DFT results

Crystal & Space group & Case & Theory & Remark & Result \\
\hline
NbMoAl6 & Cmmm & - & OFR2 & - & density of states within about 0.4 eV of the Fermi level 0.352 states/eV per atom \\
Fe$_2$HfO & Cmmm & spins parallel & AM05 & - & magnetic moment 1.32 μB/atom \\
Ag$_6$BrO$_5$P & F$\bar{4}$3m & - & vdW-DF & - & formation energy -0.78 eV/atom \\
CuIn$_3$ & P3m1 & - & DFT-r2SCAN & - & density of states within about 0.4 eV of the Fermi level 0.399 states/eV per atom \\
Zn3Sn3Se5Te & C2/m & - & PET-OMAD-S (machine-learned potential) & - & formation energy -0.34 eV/atom \\
AlAu$_2$Cu$_5$ & I4/mmm & on the lattice of Cu5Zn2Al & r²SCAN+SOC & - & calculated band gap 0.00 eV \\
Ge$_2$STe$_3$ & P$\bar{3}$m1 & - & rev-vdW-DF2 & - & density of states within about 0.4 eV of the Fermi level 0.542 states/eV per atom \\
FeIrNbNi & Pmmm & -1.5% biaxial strain in the (001) plane & DFT-PBEsol & - & mean in-plane stress, positive in tension -5.765 GPa \\
As$_4$Ga$_3$In$_3$P$_2$ & P3m1 & +2.4% biaxial strain in the (11-20) plane & DFT-r2SCAN & - & volume 25.5 Å³/atom \\
Pt$_2$SnU$_2$ & P4/mbm & +4.5% shear strain between [100] and [001] & optPBE-vdW & - & magnetic moment 0.76 μB/atom \\
In$_2$Pd$_4$Zr$_3$ & P$\bar{3}$m1 & at 9 GPa & HISS & - & volume 17.2 Å³/atom \\
Pb$_3$Te$_5$Zn$_2$ & R$\bar{3}$m & - & DFT (LDA) & doubtful: it includes the strain energy of another functional's geometry & formation energy -0.23 eV/atom \\